Calculated properties

| Crystal | Space group | System | Functional | Density of electronic states g(E) within roughly 0.2 eV on either side of the Fermi level [states/eV per atom] |
|---|---|---|---|---|
| WPtAu (100) | P4/nmm | 5.5 Å thin film | PBEsol | 0.693 |